Computed values

At the optB88-vdW level, the (101) facet of BaRuP (P4/nmm, #129) (11.2 Å thick layer) (remark: doubtful: it includes the strain energy of another functional's geometry) shows a specific surface energy of 0.98 J/m².
According to PBEsol, the (110) facet of Mo3Cr (P4/mmm, #123) (8.7 Å thick layer) has a specific surface energy of 3.10 J/m².
According to r2SCAN, an aluminum atom occupying a germanium lattice site (Al_Ge) (site 1 of 5) in Ge7C (Pmm2, #25) (1 of 56 replaced) has a lattice parameter a of 3.795 Å, a lattice parameter b of 7.686 Å, a c-axis lattice parameter of 5.416 Å, a mean distance between the dopant and its 4 nearest neighbours of 2.461 Å and a change in average atomic volume of 0.018 %.
According to PBEsol, CuCd2GaSe4 (Pmn2_1, #31) has a heat of formation of -0.49 eV atom⁻¹.
At the PBEsol+U level, a neutral missing oxygen atom (V_O) (site 3 of 8) in Na2Te3Mo3O16 (C2, #5) (calculated in a cell of 24 atoms) shows a net μ_spin per cell of 0.000 Bohr magnetons and a largest atomic spin magnetic moment of 0.858 Bohr magnetons.
According to LDA, Cd substituting for Zn (site 2 of 2) in HgZnTe2 (P2) (1 in 6) (remark: doubtful: it includes the strain energy of another functional's geometry) has an energy of substitution of 0.11 eV.
At the r2SCAN level, the (10-10) facet of Ni2Cu3Al3 (P-62m, #189) (16.8 Å thick layer) (remark: doubtful: the k-mesh, or the interpolation on it, may be too coarse) shows an electronic density of states near the Fermi level (within about 0.2 eV) of 0.421 states/eV per atom.
According to r2SCAN, Te substituting for S (site 2 of 4) in a sheet of TaMo3S4Se4 (1 in 12) has a lattice parameter a of 3.316 Å, a lattice parameter b of 11.47 Å, a height difference Δz between the highest and lowest atoms of 3.599 Å, a mean distance between the dopant and its 3 nearest neighbours of 2.711 Å and an areal strain based on area per atom of 0.930 %.